DFT results

Within rev-vdW-DF2, the band of the antisymmetric N-C stretch of CH2 bonded to C and N (mixed with the rock of CH3 bonded to C; 3 modes per cell) at the reacting site after the step O-H* + Hf(NEt2)4 → O-Hf(NEt2)3* + HNEt2 on α-cristobalite SiO2(101) with 4.9 single silanols per nm² (1.6 nm² cell) (remark: such values missed their lab check in r2SCAN+rVV10; the product may have lower forms) is found to have a harmonic vibrational frequency (intensity-weighted average) of 1121 cm^-1.